Simulation summary

[r²SCAN] ZrTa5C5 (C2/m): mean Bader basin volume (Zr) = 10.4 Å³, mean Bader basin volume (Ta) = 13.0 Å³, mean Bader basin volume (C) = 11.8 Å³
[r2SCAN+rVV10] RhTeCl (C2/m): mean Bader basin volume (Rh) = 16.8 Å³, mean Bader basin volume (Te) = 28.8 Å³, mean Bader basin volume (Cl) = 24.3 Å³
[r²SCAN] zinc chromium nitride (ZnCrN2) (Pna21): mean Bader basin volume (Zn) = 10.5 Å³, mean Bader basin volume (Cr) = 8.5 Å³, mean Bader basin volume (N) = 13.0 Å³
[r2SCAN+rVV10] cesium potassium actinium bromide (Cs2KAcBr6) (P21/c): mean Bader basin volume (Cs) = 40.8 Å³, mean Bader basin volume (K) = 21.2 Å³, mean Bader basin volume (Ac) = 25.2 Å³, mean Bader basin volume (Br) = 46.6 Å³
[r²SCAN] Ca3Pt7Al2 (R-3m): mean Bader basin volume (Ca) = 13.3 Å³, mean Bader basin volume (Pt) = 24.0 Å³, mean Bader basin volume (Al) = 5.5 Å³
[r²SCAN] CsMoO2F3 (Imma): mean Bader basin volume (Cs) = 36.1 Å³, mean Bader basin volume (Mo) = 9.0 Å³, mean Bader basin volume (O) = 19.0 Å³, mean Bader basin volume (F) = 15.1 Å³
[r2SCAN+rVV10] C5H8BF3N2 (P21/m): mean Bader basin volume (C) = 9.6 Å³, mean Bader basin volume (H) = 5.9 Å³, mean Bader basin volume (B) = 1.2 Å³, mean Bader basin volume (N) = 10.9 Å³, mean Bader basin volume (F) = 15.9 Å³
[r²SCAN] Y3GaC (Pm-3m): mean Bader basin volume (Y) = 17.3 Å³, mean Bader basin volume (Ga) = 43.2 Å³, mean Bader basin volume (C) = 19.2 Å³